Calculated properties

AlAs in F-43m, glide on (001) with slip vector 1/2[110], cut between adjacent atomic planes with a spacing of 1.42 Å | r²SCAN (remark: not checked against measurements) | unstable stacking fault energy (relaxed only along the normal): 2396 mJ/m² | fraction of the slip at the energy's maximum (relaxed only along the normal): 0.5 | greatest restoring stress (relaxed only along the normal): 21.25 GPa
H-covered TiN(100) at a coverage of 11.2 H atoms/nm², starting from the clean surface, 0.71 nm² supercell | r2SCAN+rVV10 (remark: a rebuilt layer, which a real surface needn't reach) | mean Bader charge before the modification (surface N bonded to 2 H of the added atoms): -1.78 e | mean Bader charge after the modification (surface N bonded to 2 H of the added atoms): -1.38 e | mean length of the intact back bonds to Ti before the modification (surface N bonded to 2 H of the added atoms): 2.118 Å | mean length of the intact back bonds to Ti after the modification (surface N bonded to 2 H of the added atoms): 2.165 Å
single substitutional As impurity in the surface plane of Cu(111) | rev-vdW-DF2 | height of As above the clean surface's top atoms: 0.31 Å | displacement of As from the lattice site: 0.31 Å | distance from As to the nearest Cu: 2.58 Å | Bader charge of As: -0.30 e | largest displacement of a host atom: 0.04 Å
BH2Cl* on W(110) | r2SCAN+rVV10//rev-vdW-DF2 (remark: the same calculation in rev-vdW-DF2 missed its lab check on binding energies) | harmonic free energy of adsorption at 10 Pa (200 °C): -1.92 eV | harmonic free energy of adsorption at 10 Pa (300 °C): -1.65 eV | harmonic free energy of adsorption at 10 Pa (400 °C): -1.39 eV
the reaction Ru(PhEt)(chd)(g) + 5/2 CH3OH(g) → Ru(s) + 7 C2H4(g) + 5/2 CO(g), PhEt: ethylbenzene, chd: 1,3-cyclohexadiene | CCSD(T) with measured sublimation enthalpies | reaction enthalpy at 298 K: 4.11 eV
m-HfO2, cerium atom occupying a hafnium lattice site | r2SCAN with HSE06 band edges (remark: not checked against measurements) | zero phonon line (hole capture at charge -1): 3.74 eV | relaxation energy (hole capture at charge -1): 0.92 eV | mean phonon energy (hole capture at charge -1): 76 meV | lower bound on the Huang Rhys factor (hole capture at charge -1): 12.0 | classical barrier to nonradiative capture (hole capture at charge -1): 2.16 eV | emission width at 300 K (hole capture at charge -1): 0.66 eV
amorphous mixed oxide of indium, gallium and zinc in the atomic proportions 1:3:2, Ga atom (bonded to 4 O; 2.98 Å from the defect) at an O vacancy holding two H (charge +2; as one H on metal and a hydroxyl; the missing O was bonded to 2 Ga and 1 Zn; nearest metals Ga at 1.9 Å, Ga at 2.0 Å, Zn at 2.9 Å, Ga at 3.3 Å and Ga at 3.3 Å) | r²SCAN (remark: such values missed their lab check; a learned potential made the glass) | quadrupole coupling C_Q of ⁷¹Ga: -13.5 MHz | field-gradient asymmetry η: 0.08
N substituting for O in a TiN(001)/monoclinic ZrO2(010)/TiN(001) stack carrying 5.5 extra O atoms per nm², interface 1, m-ZrO2 side, 7.3 Å from the electrode's surface plane, site bonded to 3 Zr, 9.2×10¹³ /cm² | LAK (remark: one site in one model) | charge state at the electrode's Fermi level: -1 e | number of Bader electrons that the electrode gains from the defect: -0.36 | Bader charge of the N atom: -1.64 e
reaction Mo(CO)5(N2)(g) → Mo(CO)5(g) + N2(g) | B2GP-PLYP-D3(BJ)//ωB97X-D3(BJ) (remark: not checked against measurements) | bond dissociation energy at 0 K: 0.94 eV
phosphosilicate glass with one P to eight Si (modelled as Si32P4O74), reaction P-O + HF → P-F + H-O of one molecule with one P-O bond, at one 1.58 Å bond picked for a low transition state, with the attacked P bonded to 4 O, and the leaving O to 2 P at an angle of 132° to the bond | PBE0-D3(BJ) on r2SCAN+rVV10 geometries (remark: not checked against measurements; the glass is a bond-switching model; other bonds change too; the molecule is no longer intact at the start) | energy of the molecule beside the bond before it reacts (relative to the free gas and the empty glass): -0.24 eV
Cu2O(100) with 5.6 bridging OH per nm² (a model of copper's native oxide), reaction O-H* + HfCl4 → O-HfCl3* + HCl at a full inhibitor layer of (dimethylamino)trimethylsilane (bound by SiMe3(NMe2) + H* → SiC3H9* + C2H7N; 2.8 per nm²), 1.43 nm² cell, gas at 10 Pa | transition-state theory on rev-vdW-DF2//r2SCAN+rVV10 (remark: not checked against measurements; from a constrained structure, not a true saddle; the products lie above the transition state; the separated products may be too high; with estimated vibrations) | log10 of the net rate per site in s⁻¹, ignoring competing reactions (150 °C): -18.4 | log10 of the net rate per site in s⁻¹, ignoring competing reactions (250 °C): -14.5 | log10 of the net rate per site in s⁻¹, ignoring competing reactions (350 °C): -11.9
amorphous mixed oxide of indium, gallium and zinc in the atomic proportions 2:1:1, O atom (bonded to 2 In and 1 Ga; 2.67 Å from the defect) at interstitial H (charge +1; as a hydroxyl; nearest metals In at 2.5 Å, Ga at 2.7 Å, In at 2.7 Å, In at 2.8 Å and In at 3.1 Å) | r²SCAN (remark: such values missed their lab check; a learned potential made the glass) | quadrupole coupling C_Q of ¹⁷O: 5.01 MHz | field-gradient asymmetry η: 0.36
splitting of HCOOH* into co-products HCO* and OH* on the (321) face of molybdenum | r2SCAN+rVV10//rev-vdW-DF2 (remark: the same calculation in rev-vdW-DF2 missed its lab check) | activation barrier from the adsorbed reactant: 0.25 eV | energy of the transition state relative to the gas-phase reactant: -1.80 eV
an S vacancy with added 2 F near the interface of amorphous SiO2 on monolayer MoS2, 1.5 Å into the monolayer MoS2 from interface 1 | HISS (remark: one site in one model; a nearby site is lower; a lower state of another sort isn't counted; includes a wider rearrangement of the stack; the defect moves or rebonds away from this site; not checked against measurements) | binding energy (positive if bound) relative to 2 free F atoms (Fermi level at the CBM of monolayer MoS2): 7.03 eV
the gas-phase ligand exchange Si(OCH3)4 + Al(CH3)3 → Si(CH3)(OCH3)3 + Al(CH3O)(CH3)2 | transition-state theory with Eckart tunneling on ωB97M-V//ωB97X-D3(BJ) (remark: not checked against measurements) | log10 of the reaction probability per collision (100 °C, high-pressure limit): -11.1 | log10 of the reaction probability per collision (200 °C, high-pressure limit): -10.2 | log10 of the reaction probability per collision (300 °C, high-pressure limit): -9.5 | log10 of the reaction probability per collision (400 °C, high-pressure limit): -9.0
Ti(0001) with one Ti atom 2.2 Å below the surface replaced by N, structural relaxation displaces nitrogen from the site | rev-vdW-DF2 (remark: magnetic, but relaxed without spin; metastable, as a structure with a displaced host atom lies over 1 eV lower) | height of N above the clean surface's top atoms: -1.34 Å | displacement of N from the lattice site: 1.26 Å | distance from N to the nearest Ti: 2.00 Å | Bader charge of N: -1.69 e | largest displacement of a host atom: 0.81 Å
pair of neutral Cd and Re atoms in vacuum, lowest electronic state found, classical scattering, repulsive part of the potential, vs. center-of-mass energy | scalar-relativistic LDA (remark: not checked against measurements) | momentum-transfer cross section (at 100 eV): 5.34 Å² | momentum-transfer cross section (at 300 eV): 3.46 Å² | momentum-transfer cross section (at 1000 eV): 2.03 Å² | momentum-transfer cross section (at 3000 eV): 1.15 Å²
beta-Si3N4, boron atom occupying a silicon lattice site neighboring a phosphorus atom occupying a silicon lattice site, charge +1, spin 1/2, about C1 symmetry, nucleus: N with 1 B at 1.71 Å and 2 Si at 1.82 Å, with the most spin | r2SCAN on HSE06 geometries (remark: in a test radical the isotropic part was over 25% off the all-electron value) | isotropic ¹⁴N hyperfine coupling a: 48.6 MHz | axial ¹⁴N hyperfine coupling b (A∥ = a + 2b): 33.7 MHz
4H-SiC in P63mc, phosphorus atom occupying a silicon lattice site neighboring an oxygen interstitial, 4H polytype, charge 0, spin 1/2, on the hexagonal site of Si, about Cs symmetry, nucleus: Si with 4 C at 1.84 to 1.88 Å, 2.75 Å from the atom with the most spin | HSE06 (remark: this charge is never the stable one) | net spin on the atom (in its Voronoi cell): 0.027 electrons | net s spin on the atom (in its PAW sphere): 0.002 electrons | net d spin on the atom (in its PAW sphere): 0.005 electrons
gaseous CH2F, name: fluoromethyl radical | B2GP-PLYP-D3(BJ)//ωB97X-D3(BJ) (remark: not checked against measurements) | vertical ionization energy: 9.50 eV | anion vertical detachment energy: 0.92 eV
normal-density amorphous SiO2 generated by bond switching, one He atom | PBE0-D3(BJ) on r2SCAN+rVV10 geometries (remark: the same calculation in r2SCAN+rVV10 missed its lab check on average over such films; the glass is a bond-switching model) | barrier to permeation (highest point of the easiest path through the glass, relative to the free gas, median over 5 cells): 0.10 eV | barrier to diffusion (highest point of the easiest path through the glass, relative to the lowest site, median over 5 cells): 0.14 eV
YAuAl in Pnma, r2SCAN structure, axes b < a < c | LAK | product ρλ of resistivity and mean free path (constant mean free path, along a): 27.3 ×10⁻¹⁶ Ω m² | product ρλ of resistivity and mean free path (constant mean free path, along b): 11.3 ×10⁻¹⁶ Ω m² | product ρλ of resistivity and mean free path (constant mean free path, along c): 25.1 ×10⁻¹⁶ Ω m² | product ρλ of resistivity and mean free path (constant mean free path, from the conductivity's mean over directions): 18.2 ×10⁻¹⁶ Ω m²
amorphous Ta2O5 with 4.7 OH per nm², reaction O-H* + Hf(NMe2)4 → O-Hf(NMe2)3* + HNMe2 (Hf(NMe2)4 = tetrakis(dimethylamido)hafnium) at a full inhibitor layer of trimethoxy(propyl)silane (bound by Si(nPr)(OMe)3 + H* → SiC5H13O2* + CH4O; 1.6 per nm²), less one molecule per cell,, 1.27 nm² cell | optB88-vdW//r2SCAN+rVV10 (remark: not checked against measurements; one patch of a glass that a learned potential made; the slab has a lower form) | reaction energy (from the separated reactants to the adsorbed products): -2.94 eV | reaction energy (from the separated reactants to the separated products): -1.90 eV
amorphous mixed oxide of indium, gallium and zinc in the atomic proportions 5:1:6, In atom (bonded to 6 O at 2.09 to 2.32 Å), sample 4, generated by quenching, no defect introduced | r2SCAN with semicore states (remark: such values missed their lab check, which had only other elements; a learned potential made the glass; the sign means little, as η is near 1) | quadrupole coupling C_Q of ¹¹⁵In: -98 MHz
gas-phase negative ion formation via e⁻ + MoF2Cl4 → MoFCl4 + F⁻ | ωB97M-V//ωB97X-D3(BJ) (remark: not checked against measurements) | thermochemical threshold energy at 0 K: -0.70 eV
ScCp3 adsorbed on hydroxylated α-Al2O3(0001), with 15.3 bridging OH per nm², non-dissociative adsorption, θ = 0.73 nm⁻² | ωB97M-V//r2SCAN+rVV10 (remark: not checked against measurements) | adsorption energy (negative if bound): -0.95 eV
perovskite cell of 8 SrTiO3 units with 4 of its strontium atoms replaced by barium, one quasi-random cell, (001) film at +1% biaxial strain, space group Ama2, pseudocubic axes a ≤ b | r2SCAN+rVV10 (remark: not checked against measurements; for one orientation of the dopants; the cell is polar, so this may be a frozen ferroelectric's response; omits the quantum motion that keeps real SrTiO3 non-polar; includes local shifts around the defects) | ionic polarization from formal charges: 21.8 μC/cm²
aqueous Si–O bond cleavage by H2O, assisted by H3PO4, in the low-k organosilicate model cluster Si(CH3)2(OH)-OSiH3, 3 additional explicit water molecules, 1 M etchant, associative mechanism | LC-ωPBE-D3(BJ)/SMD//B3LYP-D4 (remark: this method missed its lab check) | Gibbs energy of the reactant complex relative to the separated reactants (25 °C): 19.7 kJ/mol | Gibbs energy of the first transition state relative to the separated reactants (Si-O forms and 2 H transfers, 25 °C): 98.3 kJ/mol | Gibbs energy of the intermediate relative to the separated reactants (adduct, 25 °C): 92.2 kJ/mol | Gibbs energy of the second transition state relative to the separated reactants (Si-O breaks and H transfer, 25 °C): 92.8 kJ/mol | Gibbs energy of the product complex relative to the separated reactants (25 °C): 21.5 kJ/mol
diamond cubic Si, fluorine on a lattice site, charge state +1, F relaxed off-center | r²SCAN | distance from F to Si (the nearest Si among the neighbors of F and of its starting site): 1.65 Å | distance from F to Si (the 2nd to 4th nearest Si among the neighbors of F and of its starting site): 2.90 Å
amorphous In-Zn-O with In:Zn = 1:1, O atom (bonded to 3 In; 2.42 Å from the defect) at an O vacancy holding two H (charge 0; as two H on metals; the missing O was bonded to 4 In; nearest metals In at 2.1 Å, In at 2.2 Å, In at 2.2 Å, In at 2.3 Å and Zn at 3.5 Å) | LAK on r2SCAN geometries (remark: such values missed their lab check; a learned potential made the glass) | quadrupole coupling C_Q of ¹⁷O: 5.18 MHz
the aqueous equilibrium [Ti(OH)4(H2O)2] + C9H7NO ⇌ [Ti(C9H6NO)(OH)3(H2O)] + 2 H2O, ligand, in any protonation state: 8-hydroxyquinolinate | ωB97M-V/SMD//B3LYP-D4 with 12 explicit outer waters (remark: not checked against measurements, and ωB97M-V/SMD's mean absolute error on binding constants is 1.8 log units) | log10 of the equilibrium constant at 25 °C: 13.0 | standard Gibbs energy of reaction at 25 °C: -74.0 kJ/mol
Ni(Me-amd) adsorbed on Al/Ni-terminated NiAl(110) precovered with 5.3 Al(CH3) per nm², 0.94 nm² cell, Me-amd: N,N'-dimethylacetamidinate | rev-vdW-DF2 (remark: an adsorbed state may be short-lived) | net Bader charge on the adsorbate: -2.16 e | work function change on adsorption: -0.45 eV | highest harmonic wavenumber of the adsorbate: 3063 cm-1